Simulation summary

HSE06 predicts that a potassium dopant on a gallium site in α-gallium oxide has a distance from the K atom to its nearest neighbour, O (charge -2) of 2.21 Å and a displacement of the K atom from the lattice site (charge -2) of 0.40 Å.

r2SCAN gives the potassium interstitial in HZO [No. 2] (ordered alloy) a distance from the K atom to its nearest neighbour, O (charge 0) of 2.26 Å.

HSE06 gives the potassium interstitial in PZT 50/50 [No. 160] (remark: this charge state isn't settled) a distance from the K atom to its nearest neighbour, O (charge +1) of 2.37 Å, a distance from the K atom to its nearest neighbour, O (charge 0) of 2.40 Å and a distance from the K atom to its nearest neighbour, O (charge -3) of 2.51 Å.